Simulation summary

formula & symmetry & functional & energy of mixing ΔE_mix (reference states: Ga2Se2Te and Ga2S2Te, both in space group I41md) [meV/atom] \\
\hline
Ga2SeSTe & Cc & HSE06 & 0.501 \\